DFT results

Formula; Space group; Functional; Result
La5SnTe4; No. 87; r2SCAN+rVV10; density of states at the Fermi level with spin-orbit coupling 0.54 per eV per atom
LaMg2Sb2; I4/mmm; r2SCAN+rVV10; density of states at the Fermi level with spin-orbit coupling 0.33 per eV per atom
Cu2MnTe3; No. 11; r2SCAN+rVV10; density of states at the Fermi level with spin-orbit coupling 0.37 per eV per atom
HfTaCAs; No. 164; r2SCAN; density of states at the Fermi level with spin-orbit coupling 0.14 per eV per atom
Ta4FeCo; No. 97; r2SCAN; "density of states at the Fermi level with spin-orbit coupling 0.69 per eV per atom; binding energy per atom relative to free atoms (SOC included) 6.64 eV per atom"
U2Co3BeSi4; No. 115; r2SCAN; density of states at the Fermi level with spin-orbit coupling 0.71 per eV per atom
Hf2ZrRu3; No. 123; r2SCAN; "density of states at the Fermi level with spin-orbit coupling 0.20 per eV per atom; binding energy per atom relative to free atoms (SOC included) 6.81 eV per atom"
ScHfCo; C2/m; r2SCAN; "density of states at the Fermi level with spin-orbit coupling 0.71 per eV per atom; binding energy per atom relative to free atoms (SOC included) 5.05 eV per atom"